Calculated properties

We ran r²SCAN on YOsB2(100) (#62) and found that its work function is 2.76 eV.

We ran r²SCAN on the (10-10) surface of Ca2Pd6As3 (P-62m) and found that its work function is 3.86 eV.

We ran GGA-PBEsol on the (112) surface of YCuSb2 (P4/nmm) and found that its work function is 4.26 eV.

We ran r²SCAN on Ta2Ni9Cu(113) (#123) and found that its work function is 4.94 eV.

We ran r²SCAN on B2 GdAu(221) and found that its work function is 3.02 eV.

When V2GaC MAX phase(10-10) is calculated with r²SCAN, the work function is 4.31 eV.

We ran r²SCAN on the (010) surface of RhSb2 (P21/c) and found that its work function is 4.68 eV.

When Sc2ZrN3(103) (#71) is calculated with GGA-PBEsol, the work function is 2.39 eV.

When MoMn2B4(112) (#71) is calculated with r²SCAN, the work function is 4.75 eV.

We ran r²SCAN on the (221) surface of Nb3Sb (Pm-3n) and found that its work function is 3.82 eV.

We ran r²SCAN on Ti3Pt2Zn(100) (#51) and found that its work function is 4.47 eV.

When Ag2TeS2(110) (#12) is calculated with r2SCAN+rVV10, the work function is 4.54 eV.